Computed values

amorphous organosilicate dielectric (SiCOH) averaging 0.67 methyl groups per silicon atom (simulated as Si27C18O45H54), reaction Si-CH3 + H2 → Si-H + CH4 of one molecule with one Si-CH3 bond, at one 1.83 Å bond picked for a low transition state, with the attacked Si bonded to 3 O and 1 C, and the leaving C to 3 H and 1 Si at angles of 110°, 111° and 113° to the bond, in the product by r2SCAN+rVV10 (remark: the glass is a bond-switching model) -> distance from the attacked Si to the molecule's attacking H 1.46 Å